First-principles data

Tb5NiPb3 (P63/mcm)
functional: r²SCAN
unscreened free-electron (Drude) plasma energy: 2.13 eV
smallest principal Drude plasma energy ħω_p: 1.64 eV
first (lowest) plasmon energy: 13.42 eV
solar energy absorption of an opaque layer: 49 %
luminous transmittance T_lum for a 10 nm thin film: 29 %
hyperbolic bandwidth: 0.00 eV

orthorhombic Ta5Pt3 (#65)
functional: r²SCAN
unscreened free-electron (Drude) plasma energy: 4.19 eV
smallest principal Drude plasma energy ħω_p: 3.30 eV
first (lowest) plasmon energy: 14.28 eV
localised surface plasmon Q factor (−ε1/ε2) for 633 nm light: 0.27
solar energy absorption of an opaque layer: 35 %
luminous transmittance T_lum for a 10 nm thin film: 20 %

tetragonal HfNbSi2P2 (#99)
functional: r²SCAN
unscreened free-electron (Drude) plasma energy: 3.92 eV
smallest principal Drude plasma energy ħω_p: 2.11 eV
first (lowest) plasmon energy: 19.90 eV
solar energy absorption of an opaque layer: 51 %
luminous transmittance T_lum for a 10 nm thin film: 25 %
hyperbolic bandwidth: 0.00 eV

orthorhombic Mg5Ag2 (#72)
functional: r²SCAN
unscreened free-electron (Drude) plasma energy: 6.66 eV
smallest principal Drude plasma energy ħω_p: 6.45 eV
first (lowest) plasmon energy: 9.54 eV
localised surface plasmon Q factor (−ε1/ε2) for 633 nm light: 1.7
solar energy absorption of an opaque layer: 16 %
luminous transmittance T_lum for a 10 nm thin film: 25 %

BaRhCu (P-6m2)
functional: r²SCAN
unscreened free-electron (Drude) plasma energy: 2.02 eV
smallest principal Drude plasma energy ħω_p: 1.88 eV
first (lowest) plasmon energy: 7.63 eV
solar energy absorption of an opaque layer: 51 %
luminous transmittance T_lum for a 10 nm thin film: 30 %
hyperbolic bandwidth: 0.00 eV

trigonal LaMgPt2Ge2 (#164)
functional: r²SCAN
unscreened free-electron (Drude) plasma energy: 5.12 eV
smallest principal Drude plasma energy ħω_p: 3.70 eV
first (lowest) plasmon energy: 14.96 eV
solar energy absorption of an opaque layer: 46 %
luminous transmittance T_lum for a 10 nm thin film: 37 %
hyperbolic bandwidth: 0.00 eV

cubic Sr7La (#225)
functional: r²SCAN
unscreened free-electron (Drude) plasma energy: 2.06 eV
first (lowest) plasmon energy: 4.33 eV
transparency window width above the plasmon energy: 0.21 eV
localised surface plasmon Q factor (−ε1/ε2) for 633 nm light: 0.68
solar energy absorption of an opaque layer: 40 %
luminous transmittance T_lum for a 10 nm thin film: 51 %

hcp Cd (P63/mmc)
functional: r²SCAN
unscreened free-electron (Drude) plasma energy: 7.97 eV
smallest principal Drude plasma energy ħω_p: 7.92 eV
first (lowest) plasmon energy: 8.34 eV
localised surface plasmon Q factor (−ε1/ε2) for 633 nm light: 0.85
solar energy absorption of an opaque layer: 21 %
luminous transmittance T_lum for a 10 nm thin film: 11 %

monoclinic Ba4GaI2Br (#10)
functional: r2SCAN+rVV10
unscreened free-electron (Drude) plasma energy: 1.78 eV
smallest principal Drude plasma energy ħω_p: 1.68 eV
first (lowest) plasmon energy: 10.31 eV
solar energy absorption of an opaque layer: 67 %
luminous transmittance T_lum for a 10 nm thin film: 66 %
hyperbolic bandwidth: 0.00 eV

orthorhombic CaPd3Bi (#74)
functional: r²SCAN
unscreened free-electron (Drude) plasma energy: 3.99 eV
smallest principal Drude plasma energy ħω_p: 3.17 eV
first (lowest) plasmon energy: 10.18 eV
localised surface plasmon Q factor (−ε1/ε2) for 633 nm light: 0.36
solar energy absorption of an opaque layer: 40 %
luminous transmittance T_lum for a 10 nm thin film: 28 %

tetragonal LaMn2Si2 (#139)
functional: r²SCAN
unscreened free-electron (Drude) plasma energy: 2.45 eV
smallest principal Drude plasma energy ħω_p: 2.21 eV
first (lowest) plasmon energy: 14.83 eV
solar energy absorption of an opaque layer: 52 %
luminous transmittance T_lum for a 10 nm thin film: 20 %
hyperbolic bandwidth: 0.00 eV

Sr2MgIr3Sb4 (P-4m2)
functional: r²SCAN
unscreened free-electron (Drude) plasma energy: 4.09 eV
smallest principal Drude plasma energy ħω_p: 3.15 eV
first (lowest) plasmon energy: 15.24 eV
localised surface plasmon Q factor (−ε1/ε2) for 633 nm light: 0.27
solar energy absorption of an opaque layer: 47 %
luminous transmittance T_lum for a 10 nm thin film: 52 %

orthorhombic Nb4PtC2 (#63)
functional: r²SCAN
unscreened free-electron (Drude) plasma energy: 3.04 eV
smallest principal Drude plasma energy ħω_p: 2.05 eV
first (lowest) plasmon energy: 21.40 eV
localised surface plasmon Q factor (−ε1/ε2) for 633 nm light: 0.11
solar energy absorption of an opaque layer: 40 %
luminous transmittance T_lum for a 10 nm thin film: 23 %

orthorhombic Pd4PtZn3 (#47)
functional: r²SCAN
unscreened free-electron (Drude) plasma energy: 5.36 eV
smallest principal Drude plasma energy ħω_p: 4.66 eV
localised surface plasmon Q factor (−ε1/ε2) for 633 nm light: 0.38
solar energy absorption of an opaque layer: 35 %
luminous transmittance T_lum for a 10 nm thin film: 24 %
hyperbolic bandwidth: 0.00 eV

cubic MnRuRhSi (#216)
functional: r²SCAN
unscreened free-electron (Drude) plasma energy: 3.08 eV
first (lowest) plasmon energy: 19.92 eV
solar energy absorption of an opaque layer: 48 %
luminous transmittance T_lum for a 10 nm thin film: 24 %
mean imaginary part of the interband dielectric function from 800 to 2500 nm: 25

tetragonal YMg3Ag4 (#123)
functional: r²SCAN
unscreened free-electron (Drude) plasma energy: 5.97 eV
smallest principal Drude plasma energy ħω_p: 5.75 eV
first (lowest) plasmon energy: 9.35 eV
localised surface plasmon Q factor (−ε1/ε2) for 633 nm light: 0.95
solar energy absorption of an opaque layer: 25 %
luminous transmittance T_lum for a 10 nm thin film: 33 %

monoclinic Ba2Pd2Zn3 (#12)
functional: r²SCAN
unscreened free-electron (Drude) plasma energy: 3.63 eV
smallest principal Drude plasma energy ħω_p: 3.07 eV
first (lowest) plasmon energy: 8.27 eV
localised surface plasmon Q factor (−ε1/ε2) for 633 nm light: 0.57
solar energy absorption of an opaque layer: 41 %
luminous transmittance T_lum for a 10 nm thin film: 39 %

tetragonal Zr4RhIr (#97)
functional: r²SCAN
unscreened free-electron (Drude) plasma energy: 3.36 eV
smallest principal Drude plasma energy ħω_p: 3.30 eV
first (lowest) plasmon energy: 15.43 eV
solar energy absorption of an opaque layer: 40 %
luminous transmittance T_lum for a 10 nm thin film: 19 %
hyperbolic bandwidth: 0.00 eV

PtCu2Zn (Pmmn)
functional: r²SCAN
unscreened free-electron (Drude) plasma energy: 6.46 eV
smallest principal Drude plasma energy ħω_p: 6.22 eV
first (lowest) plasmon energy: 13.20 eV
localised surface plasmon Q factor (−ε1/ε2) for 633 nm light: 0.50
solar energy absorption of an opaque layer: 29 %
luminous transmittance T_lum for a 10 nm thin film: 28 %

monoclinic Ba2Ga3Si2 (#12)
functional: r²SCAN
unscreened free-electron (Drude) plasma energy: 3.33 eV
smallest principal Drude plasma energy ħω_p: 2.04 eV
first (lowest) plasmon energy: 11.42 eV
solar energy absorption of an opaque layer: 49 %
luminous transmittance T_lum for a 10 nm thin film: 22 %
hyperbolic bandwidth: 0.00 eV

cubic HfIrPdIn (#216)
functional: r²SCAN
unscreened free-electron (Drude) plasma energy: 4.94 eV
first (lowest) plasmon energy: 14.05 eV
solar energy absorption of an opaque layer: 45 %
luminous transmittance T_lum for a 10 nm thin film: 36 %
mean imaginary part of the interband dielectric function from 800 to 2500 nm: 35

TiVIr6 (P4/mmm)
functional: r²SCAN
unscreened free-electron (Drude) plasma energy: 5.43 eV
solar energy absorption of an opaque layer: 34 %
luminous transmittance T_lum for a 10 nm thin film: 8 %
hyperbolic bandwidth: 0.00 eV
mean imaginary part of the interband dielectric function from 800 to 2500 nm: 43

monoclinic Ca2LaYTe4 (#10)
functional: r2SCAN+rVV10
unscreened free-electron (Drude) plasma energy: 3.75 eV
smallest principal Drude plasma energy ħω_p: 3.13 eV
first (lowest) plasmon energy: 1.61 eV
transparency window width above the plasmon energy: 0.00 eV
solar energy absorption of an opaque layer: 65 %
luminous transmittance T_lum for a 10 nm thin film: 81 %

orthorhombic CsH2Te (#63)
functional: r2SCAN+rVV10
unscreened free-electron (Drude) plasma energy: 2.76 eV
smallest principal Drude plasma energy ħω_p: 0.03 eV
first (lowest) plasmon energy: 1.72 eV
onset of interband transitions: 2.21 eV
transparency window width above the plasmon energy: 0.50 eV
solar energy absorption of an opaque layer: 73 %